Computed values

Compound; Case; Theory; Remark; Quadrupole coupling C_Q of ¹⁷O [MHz]; Field-gradient asymmetry η
am-InGaZnO₄; O atom (bonded to 2 Ga and 1 Zn at 1.84 to 1.97 Å), defect-free, quenched sample 2; DFT (r2SCAN); "such values missed their lab check; a learned potential made the glass"; -4.85; 0.80